First-principles data

crystalline Nb3AlN4 on an a-ZrO2 substrate, interfacial oxygen 7 nm⁻² was studied in r2SCAN meta-GGA (remark: a learned potential made the glass; this method failed its lab check), where its Φm,eff equals 4.841 eV. Within r2SCAN meta-GGA, largely disordered La3Cr on an a-ZrO2 substrate, interfacial oxygen 2 nm⁻² (remark: a learned potential made the glass; this method failed its lab check) is found to have a Φm,eff of 3.472 eV. Within r2SCAN meta-GGA, crystalline Hf3WN4 on amorphous ZrO2 with 4.5 O/nm² between them (remark: a learned potential made the glass; this method failed its lab check) is found to have a Φm,eff of 3.959 eV. Within r2SCAN meta-GGA, crystalline VWN2 on an a-Al2O3 substrate (remark: a learned potential made the glass; this method failed its lab check) is found to have a Φm,eff of 3.748 eV. Within r2SCAN meta-GGA, Re on amorphous SiO2 (remark: a learned potential made the glass) is found to have a Φm,eff of 4.220 eV, a metal work function after separation from the dielectric of 4.463 eV and an unrelaxed interfacial separation energy per unit area of 1.177 J/m2. crystalline NbTaN2 on an a-ZrO2 substrate, interfacial oxygen 2 nm⁻² was studied in r2SCAN meta-GGA (remark: a learned potential made the glass; this method failed its lab check), where its Φm,eff equals 4.073 eV. Within r2SCAN meta-GGA, Nb3Ru on an a-ZrO2 substrate (remark: a learned potential made the glass; this method failed a lab check: effective work function on HfO₂) is found to have a Φm,eff of 3.910 eV. crystalline Nb3ScC4 on an a-HfO2 substrate, interfacial oxygen 2 nm⁻² was studied in r2SCAN meta-GGA (remark: a learned potential made the glass; this method failed its lab check), where its Φm,eff equals 3.651 eV. largely disordered Re3Ca on an a-HfSiO4 substrate was studied in r2SCAN meta-GGA (remark: a learned potential made the glass; this method failed its lab check), where its Φm,eff equals 3.733 eV. Within r2SCAN meta-GGA, crystalline molybdenum mononitride on an a-ZrO2 substrate (remark: a learned potential made the glass; this method failed its lab check) is found to have a Φm,eff of 4.374 eV. Within r2SCAN meta-GGA, Mo3Bi on an a-Al2O3 substrate (remark: a learned potential made the glass; this method failed a lab check: effective work function on HfO₂) is found to have a Φm,eff of 4.198 eV. Within r2SCAN meta-GGA, Mo3Y on an a-ZrO2 substrate (remark: a learned potential made the glass; this method failed a lab check: effective work function on HfO₂) is found to have a Φm,eff of 3.574 eV. largely disordered Ti3La on amorphous ZrO2 was studied in r2SCAN meta-GGA (remark: a learned potential made the glass; this method failed its lab check), where its Φm,eff equals 3.534 eV. Within r2SCAN meta-GGA, Mn3W on an a-SiO2 substrate (remark: a learned potential made the glass) is found to have a Φm,eff of 3.991 eV, a metal work function after separation from the dielectric of 4.354 eV and an unrelaxed interfacial separation energy per unit area of 1.398 J/m2. crystalline Mo3YC4 on amorphous ZrO2 with 4.5 O/nm² between them was studied in r2SCAN meta-GGA (remark: a learned potential made the glass; this method failed its lab check), where its Φm,eff equals 3.932 eV. Y3Cu on an a-ZrO2 substrate was studied in r2SCAN meta-GGA (remark: a learned potential made the glass; this method failed a lab check: effective work function on HfO₂), where its Φm,eff equals 3.568 eV. Within r2SCAN meta-GGA, largely disordered IrLu on an a-HfO2 substrate, interfacial oxygen 7 nm⁻² (remark: a learned potential made the glass; this method failed its lab check) is found to have a Φm,eff of 4.029 eV. Within r2SCAN meta-GGA, crystalline TaVC2 on an a-ZrO2 substrate, interfacial oxygen 4.5 nm⁻² (remark: a learned potential made the glass; this method failed its lab check) is found to have a Φm,eff of 4.007 eV. Within r2SCAN meta-GGA, crystalline WAlN2 on an a-HfSiO4 substrate, interfacial oxygen 4.5 nm⁻² (remark: a learned potential made the glass; this method failed its lab check) is found to have a Φm,eff of 4.571 eV. crystalline Nb3ZrN4 on an a-HfO2 substrate, interfacial oxygen 2 nm⁻² was studied in r2SCAN meta-GGA (remark: a learned potential made the glass; this method failed its lab check), where its Φm,eff equals 4.359 eV. Within r2SCAN meta-GGA, crystalline Pd3Zr on an a-ZrO2 substrate, interfacial oxygen 2 nm⁻² (remark: a learned potential made the glass; this method failed its lab check) is found to have a Φm,eff of 4.245 eV. crystalline NbTa on an a-Al2O3 substrate, interfacial oxygen 7 nm⁻² was studied in r2SCAN meta-GGA (remark: a learned potential made the glass; this method failed its lab check), where its Φm,eff equals 4.199 eV. Within r2SCAN meta-GGA, crystalline Ta3TiN4 on an a-HfO2 substrate (remark: a learned potential made the glass; this method failed its lab check) is found to have a Φm,eff of 5.234 eV. Within r2SCAN meta-GGA, largely disordered NiTa on an a-HfO2 substrate, interfacial oxygen 7 nm⁻² (remark: a learned potential made the glass; this method failed its lab check) is found to have a Φm,eff of 4.235 eV.